* gaseous SeH(tBu)⁺, doublet, cation of: (tert-butyl)hydridoselenium: ωB97X-D3(BJ) selenium–hydrogen distance (centre to ligand) 1.477 angstrom, selenium–carbon distance (centre to ligand) 1.977 angstrom, C-Se-H bond angle 97 degrees
* gaseous SeH(OiPr): PBE0-D3(BJ) central-atom-to-ligand Se-H distance 1.477 angstrom, central-atom-to-ligand Se-O distance 1.790 angstrom, IAO atomic charge at the Se center 0.27 e, q(Se) of the central atom from Bader analysis 0.58 e
* gaseous SeH(OEt): PBE0-D3(BJ) central-atom-to-ligand Se-H distance 1.477 angstrom, central-atom-to-ligand Se-O distance 1.791 angstrom, IAO atomic charge at the Se center 0.27 e, q(Se) of the central atom from Bader analysis 0.58 e
* gaseous SeH(CF3): PBE0-D3(BJ) central-atom-to-ligand Se-H distance 1.465 angstrom, central-atom-to-ligand Se-C distance 1.957 angstrom, IAO atomic charge at the Se center 0.01 e, q(Se) of the central atom from Bader analysis 0.28 e
* gaseous SeH(iPr)⁺, doublet, cation of: hydrido(isopropyl)selenium: ωB97X-D3(BJ) selenium–hydrogen distance (centre to ligand) 1.475 angstrom, selenium–carbon distance (centre to ligand) 1.955 angstrom, C-Se-H bond angle 95 degrees
* gaseous SeH(OMe)⁻, doublet, anion of: hydrido(methoxo)selenium: ωB97X-D3(BJ) selenium–hydrogen distance (centre to ligand) 1.462 angstrom, distance between the selenium and oxygen atoms 2.411 angstrom, H-Se-O bond angle 80 degrees
* gaseous SeH(iBu): PBE0-D3(BJ) central-atom-to-ligand Se-H distance 1.466 angstrom, central-atom-to-ligand Se-C distance 1.957 angstrom, IAO atomic charge at the Se center -0.04 e, q(Se) of the central atom from Bader analysis 0.15 e
* gaseous SeHCl⁺, doublet, cation of: chlorohydridoselenium: ωB97X-D3(BJ) distance between the selenium and hydrogen atoms 1.482 angstrom, distance between the selenium and chlorine atoms 2.055 angstrom, Cl-Se-H bond angle 96 degrees